First-principles data

Crystal; Functional; Remark; Energy change of the surface reaction, each species adsorbed on its own [eV]
CHCO* → CH* + CO* on Ru(10-15); r²SCAN+rVV10//rev-vdW-DF2; not checked against measurements; -0.86